DFT results

formula; case; theory; remark; result
alpha-quartz SiO2; silicon-site aluminum next to copper in an interstitial position, charge -1, spin 1/2, about C2 symmetry, nucleus: O with 2 Si at 1.59 to 1.65 Å, 3.54 Å from the atom with the most spin, mean of 2 alike; DD-PBE0 on HSE06 geometries; this charge is never the stable one; "¹⁷O A_iso -11.3 MHz; uniaxial hyperfine constant b of the oxygen-17 nucleus (A∥ = a + 2b) -1.97 MHz; ¹⁷O quadrupole coupling constant -5.58 MHz; Voronoi spin population of the atom 0.013 electrons"
bixbyite In2O3; fluorine in an interstitial position, charge 0, spin 1/2, about C1 symmetry, nucleus: In with 6 O at 2.10 to 2.23 Å, 2.11 Å from the atom with the most spin; DD-PBE0 on HSE06 geometries; the isotropic part lacks core polarization; "Fermi contact hyperfine parameter a of ¹¹⁵In -115 MHz; b(¹¹⁵In) (A∥ = a + 2b) -1.15 MHz"
TiSi2(111) surface reaction SiH3Cl* → SiH2Cl* + H* (C54 structure, Si-terminated slab, 17.6 at./nm² of preadsorbed Ti); 1.36 nm² surface supercell; optB88-vdW//rev-vdW-DF2; "the same calculation in rev-vdW-DF2 missed its lab check on clean surfaces' barriers; the program warned about an electronic state; the path may rise further; only an estimate, as no saddle converged; a reactant or product has no intact minimum; further bonds break past the saddle"; TS energy vs. gas-phase reactant -0.58 eV
gaseous GeH2(SiH3); name: dihydrido(silyl)germanium; ωB97X-D3(BJ); -; "Hirshfeld charge of the germanium atom 0.11 e; Hirshfeld charge on each terminal H atom bonded to the central Ge -0.06 e; silyl group charge (Hirshfeld) 0.00 e; Hirshfeld spin density on Ge 0.80; Hirshfeld ρ_s per terminal H at the central Ge 0.04; net spin on the silyl (SiH₃) ligand in the Hirshfeld scheme 0.13"